DFT results

Q: What does PBE+D3 give for monoclinic Ga8Te3Se3S2 (space group Pm) (+6.75% shear strain between [100] and [010])?
A: The hole mass (harmonic mean over directions) is 0.217 m_e.

Task: estimate the PET-OMat-S (machine-learned potential) result for tetragonal TaWSe8 (space group P422) (remark: without LO-TO splitting).
Answer: top optical phonon 223 cm-1

Task: estimate the DFT (PBE) result for rhombohedral ordered SbTe0.5Se0.5 (space group R-3m).
Answer: density of states within about 0.2 eV of the Fermi level 0.538 states/eV per atom

Q: What does r2SCAN meta-GGA give for monoclinic Zn2GeSiN4 (space group Pc) (+3% biaxial strain in the (010) plane, other dimensions held)?
A: The calculated smallest direct gap is 2.738 eV.

Q: What does r2SCAN meta-GGA give for cubic gallium(III) arsenide?
A: The Poisson's ratio (Hill average) is 0.238, the Vickers hardness (empirical estimate) is 6.963 GPa, the longitudinal speed of sound in a polycrystal is 5.037 km/s, the transverse speed of sound in a polycrystal is 2.954 km/s and the elastic Debye temperature is 344.2 K.
As measured, it has a Poisson's ratio of 0.25, a Knoop hardness of 7.5 GPa (sphalerite, single crystal, 25 g load, varies with orientation), a longitudinal speed of sound of 5.24 km/s, a transverse speed of sound of 3.35 km/s (single crystal, 300 K, piezoelectrically active shear mode) and a Debye temperature of 363 K (single crystal, 300 K, calorimetric).

Q: What does DFT-LDA give for hexagonal WMoS2Te2 (space group P-6m2)?
A: The lowest optical phonon at the zone centre (negative if imaginary) is 32.47 cm⁻¹.

Task: estimate the Stillinger-Weber (force field) result for trigonal Cd4S2SeTe (space group P3m1).
Answer: volume 28 Å³/atom

Task: estimate the rSCAN result for an ultrathin sheet of ZrSSe (remark: doubtful).
Answer: electron affinity 5.1 eV

Task: estimate the DFT (PBEsol) result for InGaTe2 (space group I4/mcm) (at 4 GPa, started as P4/ncc) (remark: doubtful: it includes the strain energy of another functional's geometry).
Answer: enthalpy relative to the I222 structure -47.54 meV/atom

Task: estimate the r2SCAN meta-GGA result for cubic MgLi2 (space group Fd-3m).
Answer: lowest optical phonon at the zone centre (negative if imaginary) 73.94 cm⁻¹

Task: estimate the vdW-DF-cx result for orthorhombic FeCoC2 (space group Pmc21).
Answer: density of states within about 0.2 eV of the Fermi level 0.581 states/eV per atom, spin polarisation near the Fermi level -21.96 % and largest spin moment on one atom 2.022 μB

Task: estimate the PBE+D3(BJ) result for Sb2SSeTe (space group R3m).
Answer: hole mass (harmonic mean over directions) 0.192 m_e, shear modulus (Hill average) 26.06 GPa, Young's modulus (Hill average) 64.65 GPa, elastic constant C11 92.18 GPa and elastic constant C12 25.84 GPa

Q: What does DFT (PBEsol) give for HfZrO4 (space group P21/m) (-1.6% biaxial strain in the (001) plane)?
A: The energy relative to the unstrained cell is 5.962 meV/atom and the mean in-plane stress, positive in tension is -5.336 GPa.

Q: What does HSE03 give for cubic Cs2CuAlBr6 (space group Fm-3m)?
A: The calculated band gap is 1.3 eV.

Q: What does DFT (PBE) give for rhombohedral ordered OsGe0.25Si0.75 (space group R3)?
A: The mean electron mass is 1.69 m_e.

Task: estimate the DFT (PBEsol) result for hexagonal nickel monoboride (space group P63/mmc) (+1% biaxial strain in the (0001) plane) (remark: without LO-TO splitting).
Answer: top optical phonon 1074 cm-1